Formula & Symmetry & System & Method & Remark & Result \\
\hline
MgCdO2 & R-3m, no. 166 & Li substituting for Mg (Li_{Mg}), at the allowed chemical potentials that minimize its formation energy & r²SCAN with HSE06 band edges & - & formation energy with Fermi level at valence band top (charge +1) 1.36 eV; formation energy with Fermi level at valence band top (charge 0) 1.40 eV; formation energy with Fermi level at valence band top (charge -1) 2.10 eV \\
InSe3 & P1, no. 1 & missing Se atom (v_{Se}), lattice site 1a (0.98 0.73 0.35), growth environment most favourable for its incorporation & r²SCAN+rVV10 with HSE06 band edges & further charges may be stable & formation energy with Fermi level at valence band top (charge -4) 5.43 eV \\